* bare W(110), tris(dimethylamino)silane adsorbed on a full inhibitor layer of butanethiol (bound by BuSH → C4H9* + S* + ½ H2; 2.7 per nm²), 1.48 nm² cell: rev-vdW-DF2//r2SCAN+rVV10 (remark: not checked against measurements) molecular adsorption energy (negative if bound) -0.80 eV
* bare (0001)-oriented ruthenium surface, C atom (bonded to 3 C and Ru; one of 2 alike) of intact adsorbed Ru(EtCp)2, coverage 0.99 per nm²: r2SCAN on r2SCAN+rVV10 geometries (remark: at best metastable, as a reacted form is lower) ground-state Bader charge of C -0.06 e, full span of initial-state C 1s XPS shifts within the set of like atoms (highest − lowest) 0.16 eV
* amorphous In-Zn-O with In:Zn = 1:1, O atom (bonded to 3 In and 1 Zn; 3.67 Å from the defect) at interstitial H (charge +1; as a hydroxyl; nearest metals Zn at 2.5 Å, Zn at 2.6 Å, Zn at 2.6 Å, Zn at 2.7 Å and Zn at 2.7 Å): LAK on r2SCAN geometries (remark: such values missed their lab check; a learned potential made the glass; the structure isn't a minimum in HSE06; includes a lasting rearrangement of the glass) ¹⁷O QCC (C_Q) 2.96 MHz
* zinc-blende SiGe, Zn_{i}, an ordered alloy, net spin 1 μB at charge +1 and 0 μB at charge 0: HSE06 generalised configuration coordinate offset ΔQ between the +1 and 0 charge states 0.44 amu^½ Å, largest shift in atomic position between the relaxed +1 and 0 charge states 0.02 Å
* gaseous ZrI, name: zirconium monoiodide: ωB97M-V//ωB97X-D3(BJ) (remark: a ground state's spin is unsure) Zr 4d contribution to the orbital from which the electron is removed in vertical ionisation 90 %, I 5p contribution to the orbital from which the electron is removed in vertical ionisation 4 %, contribution from outside the free atoms' occupied shells to the orbital emptied by vertical ionisation 6 %, root-mean-square (RMS) radius of the orbital from which the electron is removed in vertical ionization 1.5 Å
* S substituted for W at the (211) twin boundary of C11b-type WSi2, one solute atom per 0.85 nm²: r2SCAN (remark: not checked against measurements; the solute relaxes over 1 Å off that site) solute segregation energy to the energetically preferred site from a substitutional site in bulk WSi2 (negative if bound) -2.35 eV
* a-InGaZnO4 with OH coverage of 6.9 nm⁻², Al atom (bonded to 3 C, and to O of the surface) of intact adsorbed AlEt3, coverage 0.86 per nm²: r2SCAN ΔSCF on r2SCAN+rVV10 geometries (remark: its lab check passed, but had no case like this; one small patch, and a learned potential made the glass; the surface is metastable, as it has a lower form; its calibration, in a metal, may not carry over; at best metastable, as a reacted form is lower) Al 2p3/2 core-electron binding energy (CEBE) from the adsorbate-free substrate's vacuum level on a scale anchored to one measured line 76.76 eV
* the Σ39 (752)[-111] symmetric tilt grain boundary in fcc Rh: r2SCAN min. Rh-Rh interatomic distance, d_min 2.46 Å
* dried amorphous SiO2, with strained, exposed Si and 1.4 free OH per nm², Cl atom (in AlCl2; bonded to Al) of reacted AlCl3 (split into AlCl2 (on O) and Cl (on Si)), coverage 0.69 per nm²: HSE06 ΔSCF on r2SCAN+rVV10 geometries (remark: not checked against measurements; one small patch, and a learned potential made the glass; the surface is metastable, as it has a lower form; other products may be lower) Cl 2p3/2 binding energy shift relative to Cl bonded to Al in gas-phase AlCl3 -1.80 eV
* substitutional Y on the Hf site with a paired O vacancy at the 180° domain boundary on the (010) plane in polar Pca2₁ Hf0.5Zr0.5O2, with the tetragonal pattern reversed and the polar layers in register, which is locally Pbca, cations ordered in planes that alternate along c, charge +1, defect at (0, 0, 0) and (-0.25, -0.25, -0.25) of the non-polar parent's cell, 3-fold O site, one defect per 53 Å² of wall: r2SCAN+rVV10 (remark: not checked against measurements; uncorrected for its images' field, which can attract the wall) energy of attraction between the defect and the domain wall (negative if they repel) -0.013 eV, magnitude of the energy change of the defect from one domain to the other 0.750 eV
* N_O in amorphous In-Ga-Zn-O (In:Ga:Zn = 3:2:1), at an O site originally bonded to Ga at 1.85 Å, Ga at 1.97 Å, In at 2.25 Å, In at 2.63 Å: HSE06 (remark: a learned potential made the glass; not checked against measurements, and a related check on crystals missed; the RPA puts such levels lower in energy; one site in one model; includes a lasting rearrangement of the glass) (+1/-1) transition level below the conduction band 1.28 eV
* layered hexagonal (held flat) AlN with Sc on 41.7% of the cation sites, clamped to the wurtzite phase's (0001) plane at -2% biaxial strain, one quasi-random Al28Sc20N48 cell: HSE06 on r2SCAN+rVV10 geometries (remark: not checked against measurements) energy relative to the wurtzite film 309.4 meV per formula unit
* hexagonal 2H-WSe2 (P63/mmc) with W sites 3.12% occupied by Nb (5.0×10²⁰ dopants/cm³), bulk layered crystal, periodic array of neutral dopants, at the undoped r2SCAN+rVV10 lattice, no spin-orbit coupling: LAK on r2SCAN+rVV10 geometries (remark: the same calculation in HSE06 missed its lab check; the sampled k-points may miss some valleys) hole optical effective mass 0.864 m₀, unscreened Drude plasma energy 0.897 eV
* bare (100) face of TiN, Br atom (bonded to Ti of the surface) of reacted HBr (split into Br (on Ti) and H (on Ti)), coverage 0.86 per nm²: r2SCAN ΔSCF on r2SCAN+rVV10 geometries (remark: not checked against measurements; other products may be lower) Br 3d5/2 core-electron binding energy shift (ΔCEBE) relative to Br bound to H in an isolated HBr molecule once the adsorbate-free substrate's work function is added -6.22 eV, initial-state component of the Br 3d5/2 binding energy shift with respect to Br bound to H in gaseous HBr, vacuum-referenced by adding the adsorbate-free surface's work function -2.98 eV, core-hole screening part of the Br 3d5/2 CLS relative to Br bonded to H in an isolated HBr molecule, with the pre-adsorption surface work function added to the binding energy -3.24 eV
* gaseous GeH3F⁺, doublet, rearranged, cation of: fluorogermane: ωB97X-D3(BJ) d_min(Ge–H) 1.538 Å, d(Ge–F) 2.105 Å
* zb-AlN:Y with Y on 16.7% of cation sites, stress-free, one quasi-random Al40Y8N48 cell: r2SCAN+rVV10 (remark: not checked against measurements) energy relative to the wurtzite phase -14.0 meV per formula unit
* Ge(111) whose outermost Ge atoms each hold one H, reaction Ge-H* + Hf(NMe2)4 → Ge-Hf(NMe2)3* + HNMe2 (ligand exchange on a hydrogen-ended surface), 1.25 nm² cell: RPBE//r2SCAN+rVV10 (remark: not checked against measurements) activation barrier relative to the adsorbed state 0.29 eV, apparent barrier referenced to separated reactants 0.90 eV, activation energy of the reverse reaction starting from the adsorbed products 0.00 eV, ΔE‡_overall, largest rise from any state to a subsequent one, desorption step included 0.90 eV
* β-Ga2O3 in C2/m, P_{Ga}, tetrahedral Ga site, charge +2, no free-carrier scattering, 1e20 defects/cm³, averaged over directions: r2SCAN + T-matrix and Boltzmann transport (remark: this method missed its lab check on dopants that give free carriers; the defect's scattering is probably a little low; probably a little high, from the phonon mesh) relative lowering of the 300 K lattice thermal conductivity 17 %, additional thermal resistivity at 300 K 11 m K/kW
* tetragonal P42/nmc phase of HfO2 with 12.5% Ce on cation sites, the dopants filling neighbouring cation planes one after another, planes normal to the polar phase's b axis, stress-free, Hf28Ce4O64 cell: LDA (remark: the same calculation in r2SCAN+rVV10 missed its lab check) total energy difference with respect to the polar Pca2_1 polymorph 35.0 meV per formula unit
* the gas-phase dissociative ionization e⁻ + GaH2(SMe) → GaH2⁺ + SMe + 2 e⁻: CCSD(T)//ωB97X-D3(BJ) (remark: not checked against measurements) thermodynamic threshold (T = 0 K) 10.58 eV
* amorphous In-Ga-O with In:Ga = 1:1, O atom (bonded to 1 In and 2 Ga at 1.84 to 2.18 Å), defect-free, quenched sample 1: r2SCAN (remark: such values missed their lab check; a learned potential made the glass) ¹⁷O QCC (C_Q) 5.46 MHz, η (EFG) 0.78
* gas-phase reaction Bi(NHtBu)3 → Bi(NHtBu)2 + NHtBu: a collision-limit estimate on r2SCAN-D4//PBE0-D3(BJ) (remark: not checked against measurements) log₁₀ of the upper-bound high-pressure-limit rate coefficient in s⁻¹ at 200 °C -1.5, log₁₀ of the upper-bound high-pressure-limit rate coefficient in s⁻¹ at 300 °C 2.5, log₁₀ of the upper-bound high-pressure-limit rate coefficient in s⁻¹ at 400 °C 5.2
* one Ti atom on free-standing monolayer 1H-WS2 with two S vacancies, one in each face and as close as they can be, where it lands: r2SCAN+rVV10 (remark: this method missed its lab check) out-of-plane distance from the centre plane of the sheet 1.90 Å
* CH3N(CH)CCH2 on the mixed aluminum/cobalt-terminated CoAl (110) surface: optB88-vdW//rev-vdW-DF2 (remark: the same calculation in rev-vdW-DF2 missed its lab check) formation energy (gas-phase references: CH4, NH3, H2) 4.27 eV
* SiI2* dissociation to SiI* + I* on Si-terminated IrSi(011) (cell axes ordered b < a < c): harmonic transition-state theory on RPBE//rev-vdW-DF2 (remark: an adsorbate has partly split) log₁₀(k_−1/s⁻¹), reverse step, per site with θ = 1 for each reacting adsorbate, T = 300 °C 10.5
* Cu(iPr-amd) adsorbed on Cu(111), iPr-amd: N,N'-diisopropylacetamidinate: r2SCAN+rVV10//rev-vdW-DF2 (remark: the same calculation in rev-vdW-DF2 missed its lab check) adsorption energy (negative values indicate binding) -3.56 eV, formation energy relative to Cu(s), CH4(g), NH3(g) and H2(g) 7.33 eV
* two-atom system of uncharged V and W in free space, lowest electronic state found, relative to the separate atoms: scalar-relativistic ωB97M-V (remark: not checked against measurements) interaction potential at an internuclear distance of 0.3 Å 9475.7 eV, interaction potential at an internuclear distance of 0.35 Å 6315.3 eV, interaction potential at an internuclear distance of 0.4 Å 4300.0 eV, interaction potential at an internuclear distance of 0.45 Å 2994.3 eV, interaction potential at an internuclear distance of 0.5 Å 2139.5 eV, interaction potential at an internuclear distance of 0.6 Å 1161.4 eV
* GaAs in F-43m, Mn_Ga substitutional defect at a 90° Shockley partial with As core, Burgers vector 1/6⟨112⟩, line along ⟨110⟩, glide plane (111), core structure: glide set, with the double-period reconstruction, one defect per 16.0 Å of line: r2SCAN (remark: this method missed its lab check in Si; includes the potential of a charged line, which depends on the cell) binding energy to the dislocation (positive = attractive) at a Fermi level 0.2 eV above the VBM 0.72 eV, binding energy to the dislocation (positive = attractive) at a Fermi level 0.82 eV above the VBM 0.72 eV
* splitting of adsorbed SiClN(C(CH3)(NCH3))(CH3) into surface-bound SiCl and N,N'-dimethylacetamidinate fragments on the CsCl-type RuSi(110) face terminated by both ruthenium and silicon, Me-amd: N,N'-dimethylacetamidinate: rev-vdW-DF2 (remark: not checked against measurements) reaction energy relative to isolated adsorbed species, without coadsorbate interactions 0.26 eV
* tetragonal (P42/nmc) Hf0.5Zr0.5O2 with Sr on 3.12% of the cation sites and compensating vacancies on 1.56% of the O sites, clamped to the polar phase's (001) plane at -3% biaxial strain, in its own lowest orientation, one quasi-random Zr16Hf15SrO63 cell: LDA (remark: not checked against measurements) mean electronic dielectric constant 5.35
* bare (111)-oriented iridium surface, O atom (bonded to H and C, and to Ir of the surface) of intact adsorbed MeOH, coverage 0.98 per nm²: r2SCAN on r2SCAN+rVV10 geometries ground-state Bader charge of O -1.16 e, Bader charge of O with the core hole (hole charge included) -0.81 e, adsorbate Bader electron gain in the core-hole state (overstates charge transfer) 0.41
* the gas-phase ion-pair formation e⁻ + Fe(PF3)3 → Fe(PF3)2⁺ + PF3⁻ + e⁻: ωB97M-V//ωB97X-D3(BJ) (remark: not checked against measurements) thermodynamic threshold (T = 0 K) 7.97 eV